DFT (PBEsol) predicts that a Lu dopant on a Sr site (7-fold site) in intermetallic Sr₄HgPb₂ in #166 (1/16 substitution) has an energy of substitution of 0.89 eV.
hybrid DFT (HSE06) gives a Cl dopant on an As site in cubic GaAs (1/27 substitution) (remark: doubtful: it includes the strain energy of another functional's geometry) an energy of substitution of 1.99 eV.
N12 predicts that a Ca dopant on an In site in zincblende InAs (1/16 substitution) (remark: doubtful) has an energy of substitution of 0.00 eV.
DFT (PBEsol) gives Sn substituting for Sc in La2ScTaO7 in Imma (1 in 4) an energy of substitution of 6.43 eV.
PET-OMat-S (machine-learned potential) gives a Sn dopant on a P site (next to 4 In) in In₂Al₃P₅ (indium aluminum phosphide) in #119 (1/25 substitution) an energy of substitution of 1.88 eV.
DFT-LDA predicts that an In dopant on a Hg site (site 2 of 4) in Cd₃Hg₄STe₆ in #1 (1/8 substitution) (remark: doubtful: it includes the strain energy of another functional's geometry) has an energy of substitution of 0.17 eV.
TPSS gives Cd substituting for Ga in Ga3VO7 in R3m (1 in 9) (remark: doubtful: it includes the strain energy of another functional's geometry) an energy of substitution of 3.84 eV.
optB88-vdW predicts that a Cd dopant on a Ta site in 2H-TaS₂ (1/8 substitution) (remark: doubtful: it includes the strain energy of another functional's geometry) has an energy of substitution of 4.07 eV.
MACE-MPA-0+D3(BJ) (machine-learned potential) predicts that O substituting for S (site 4 of 7) in In8SeS7 in Pm (1 in 14) (remark: doubtful: it relaxed to a cell whose proportions differ from the given one's by over 8%) has an energy of substitution of -1.04 eV.
PET-MAD-S 1.6 (machine-learned potential) gives a Cd dopant on a Li site in LiAlPb₂O₆ (lithium aluminum lead oxide) in #146 (1/4 substitution) an energy of substitution of 1.26 eV.
DFT (r2SCAN) gives a Sn dopant on a Bi site in intermetallic Sc₄ZrNi₂Bi in #69 (1/4 substitution) an energy of substitution of 0.02 eV.
vdW-DF2 gives a La dopant on a Ba site in BaSrGe₂ (barium strontium germanide) in #26 (1/8 substitution) (remark: doubtful: it includes the strain energy of another functional's geometry) an energy of substitution of -0.04 eV.